{"formula": "NiAs-type chromium monotelluride", "case": "under uniaxial strain of +1% in the [11-20] direction", "xc": "PBEsol", "electronic DOS in a window of about ±0.2 eV centered on the Fermi energy [states/eV per atom]": 0.722, "average Fermi velocity [10⁵ m/s]": 3.756, "degree of spin polarisation around EF [%]": 43.74, "maximum local spin moment [μB]": 3.189, "strain energy [meV atom⁻¹]": 0.542, "axial stress under uniaxial loading (tensile positive) [GPa]": 0.781, "expt.": "unstrained CrTe (NiAs type, P63/mmc): ordered moment 2.45 μB (for Cr)"}
{"formula": "La2YAl3O9", "sg": "Cmmm", "xc": "PBE", "a-axis length [angstrom]": 5.347, "b-axis length [angstrom]": 16.03, "lattice parameter c [angstrom]": 3.778, "density ρ [g cm⁻³]": 6.069, "average nearest-neighbor distance ⟨dNN⟩ [angstrom]": 2.037, "min. La–1NN distance [angstrom]": 2.648}